DFT results

formula & symmetry & system & method & result \\
\hline
PtSnS₂Se₂ & P6̄m2 & - & LDA & electronic density of states near the Fermi level (within about 0.2 eV) 0.475 states/eV per atom \\
YLaIn₄ & F4̄3m & - & mBEEF & volume 26 A^3/atom \\
PbB₂SnO₆ & R3̄ & under uniaxial strain of +1% in the [0001] direction & PET-OMAD-S (machine-learned potential) & volume 12 A^3/atom \\
C₃ClN & P2₁/m & - & r2SCAN+D3(BJ) & formation energy from the elements 0.6 eV per atom \\